Calculated properties

At the rev-vdW-DF2 level, the (100) surface of orthorhombic TiGaSb (Fdd2, #43) (d$_{slab}$ = 3.9 Å) (remark: doubtful: it includes the strain energy of another functional's geometry) shows a surface energy of 1.21 J/m^2.
At the revPBE+D3 level, the (100) surface of orthorhombic Cd$_2$Hg$_2$ZnS$_5$ (Imm2, #44) (d$_{slab}$ = 8.1 Å) shows an ionization energy of 5.75 eV.